When P on Ge's site in half-Heusler TiPtGe (F-43m) is calculated with r2SCAN with HSE06 band edges (remark: further charges may be stable), the (1+/0) charge transition level above the VBM is 1.61 eV and the (1+/0) charge transition level below the CBM is 0.02 eV. When interstitial H in In2O(PO4) (P-1) is calculated with DD-RSH-CAM (remark: further charges may be stable), the (1+/0) charge transition level above the VBM is 3.57 eV, the (1+/0) charge transition level below the CBM is 0.74 eV, the (0/1−) charge transition level above the VBM is 3.97 eV and the (0/1−) charge transition level below the CBM is 0.34 eV. We ran DFT-HSE06 on a Cd-on-Cs antisite (Cd_Cs) in CsCdP₃O₉ (Pnma) and found that its (1+/0) charge transition level above the VBM is 3.82 eV, its (1+/0) charge transition level below the CBM is 2.60 eV, its (0/1−) charge transition level above the VBM is 4.30 eV and its (0/1−) charge transition level below the CBM is 2.12 eV. When an As-on-O antisite (As_O) in Sr₄SbAsO (I4mm) is calculated with DFT-HSE06, the (3+/2+) charge transition level above the VBM is 0.07 eV, the (3+/2+) charge transition level below the CBM is 1.67 eV, the (2+/1+) charge transition level above the VBM is 0.12 eV, the (2+/1+) charge transition level below the CBM is 1.62 eV, the (1+/0) charge transition level above the VBM is 0.56 eV and the (1+/0) charge transition level below the CBM is 1.18 eV. We ran r2SCAN with HSE06 band edges on O vacancy in rutile TiO2 (P42/mnm) (remark: further charges may be stable) and found that its (2+/1+) charge transition level above the VBM is 3.16 eV and its (2+/1+) charge transition level below the CBM is 0.22 eV. We ran DFT-HSE06 on a missing Cl atom (V_Cl) in LiCl·H₂O (Cmcm) and found that its (1+/1−) charge transition level above the VBM is 4.53 eV and its (1+/1−) charge transition level below the CBM is 2.41 eV. When Zr on Lu's site in LaLuO3 (Pnma) is calculated with DFT-HSE06, the (1+/0) charge transition level above the VBM is 5.26 eV, the (1+/0) charge transition level below the CBM is 1.10 eV, the (0/2−) charge transition level above the VBM is 5.44 eV, the (0/2−) charge transition level below the CBM is 0.93 eV, the (2−/3−) charge transition level above the VBM is 5.65 eV and the (2−/3−) charge transition level below the CBM is 0.71 eV. We ran DD-RSH-CAM on a Mg substitutional on La (Mg_La) in La₂(SeO₃)₃ (Pnma) and found that its (1+/1−) charge transition level above the VBM is 1.77 eV and its (1+/1−) charge transition level below the CBM is 4.80 eV. We ran r2SCAN+rVV10 with HSE06 band edges on a S self-interstitial (Sᵢ) in Ga₂TeS₂ (I4₁md) and found that its (1+/0) charge transition level above the VBM is 0.40 eV, its (1+/0) charge transition level below the CBM is 2.62 eV, its (0/2−) charge transition level above the VBM is 2.48 eV and its (0/2−) charge transition level below the CBM is 0.54 eV. We ran DFT-HSE06 on a F substitutional on S (F_S) in kesterite Ag₂ZnGeS₄ and found that its (1+/1−) charge transition level above the VBM is 1.56 eV and its (1+/1−) charge transition level below the CBM is 0.59 eV. We ran DFT-HSE06 on a Si substitutional on Ga (Si_Ga) in BaGa₄O₇ (Pmn2₁) (crystallographic site 4b, atomic coordinates (0.12, 0.68, 0.5)) and found that its (1+/0) charge transition level above the VBM is 4.55 eV and its (1+/0) charge transition level below the CBM is 0.03 eV. We ran DFT-HSE06 on a Se substitutional on I (Se_I) in RbI₃ (Pnma) (4c lattice site at (0.13, 0.25, 0.54) in reduced coordinates) (remark: further charges may be stable) and found that its (1+/1−) charge transition level above the VBM is 1.15 eV and its (1+/1−) charge transition level below the CBM is 1.43 eV.